Simulation summary

Within HSE06+D3, a sheet of ordered SnS1.5Se0.5 in P-1 (1-layer slab) is found to have a CBM depth below vacuum of 4.95 eV.